r²SCAN+rVV10 predicts that the reaction Mo(PhEt)2 → C16H19Mo* + H* (by C-H scission; Mo(PhEt)2 = bis(ethylbenzene)molybdenum) at a full inhibitor layer of pyridine (bound by pyridine → C5H4N* + ½ H2; 4.7 per nm²), less one molecule per cell, on clean W(110) (1.48 nm² supercell) (remark: a spectator ligand has slipped on or left its metal; other bonds change too; the inhibitors move aside, over an unknown barrier) has a Bader charge of the reacting W atom at the transition state of 0.26 e, a Bader charge of the reacting C atom at the transition state of -0.40 e and a Bader charge of the reacting H atom at the transition state of -0.17 e.